Computed values

zinc-blende indium(III) arsenide (F-43m, cubic) / hybrid DFT (HSE06) / calculated smallest direct gap: 0.43 eV; vs observed: band gap 0.36 eV (sphalerite, at Γ)
orthorhombic WO2F2 (tungsten difluoride dioxide) (Fmm2, orthorhombic) / HSE06+D3 / calculated smallest direct gap: 5.72 eV / mass density: 6.56 g/cm3 / energy above the lowest-energy combination of other phases: -22 meV per atom
rhombohedral Mo3 S7 V1 (R3, rhombohedral) / DFT (r2SCAN) / calculated smallest direct gap: 0.14 eV
dolomite-type barium titanium borate / r2SCAN+rVV10 / calculated smallest direct gap: 2.92 eV